Simulation summary

r2SCAN meta-GGA predicts that monoclinic Rh15Te16 (P2/m) has a net moment of 0.00 μB/atom.

r2SCAN meta-GGA predicts that monoclinic Cu2HgSiTeS3 (Cm) has a volume of 21.3 Å³/atom.

a hydrogen-like model (on r2SCAN's band mass) gives lithium in an interstitial position in monoclinic Cd2Ge2AsP3 (C2) (remark: a hydrogen-like estimate) a defect's donor level, below the conduction-band bottom of 0.01 eV and a defect's deepest level, from the nearer band edge of 0.01 eV.

r2SCAN+rVV10 gives a (1 2 0) slab of orthorhombic Mg3MoN4 (Pmn21) a surface energy of 1.49 J/m2.